DFT results

Formula; Space group; Case; Functional; Remark; Result
TiVO4; I41md; -; r2SCAN meta-GGA; doubtful: the cell's symmetry or starting geometry may have kept it from a lower structure; "mean distance to the nearest neighbour 1.859 Å; shortest distance from V to its first shell of neighbours 1.848 Å; longest distance from V to its first shell of neighbours 2.012 Å"
HgI; I4/mmm; at 1 GPa; rev-vdW-DF2; -; mean electron mass 0.16 m_e
RaSb2O6; P-31m; -; HSE06 hybrid DFT; -; calculated band gap 4.61 eV
Zn2SnGeAsSb3; P1; -; DFT (PBEsol); -; density of states within about 0.2 eV of the Fermi level 0.031 states/eV per atom